HSE06 ΔSCF on r²SCAN+rVV10 geometries gives an S atom (bonded to H and C, and to Hf of the surface; accepting an H bond from O) of intact adsorbed EtSH on OH-terminated m-HfO2(001) (7.6 bridging OH nm⁻²) (surface coverage 0.95 nm⁻²) (remark: not checked against measurements) a core-level S 2p3/2 binding-energy shift (relative to S bonded to H and C in gaseous EtSH) of -0.13 eV.

HSE06 ΔSCF on r²SCAN+rVV10 geometries gives an S atom (in F4S; bonded to 4 F) of reacted SF6 (split into F4S (on La) and 2 × F (on La)) on bare hexagonal La2O3(0001) (coverage 0.83 per nm²) (remark: not checked against measurements; other products may be lower; a little less sure, as it converged slowly) a core-level S 2p3/2 binding-energy shift (relative to S bonded to 6 F in gaseous SF6) of -5.10 eV.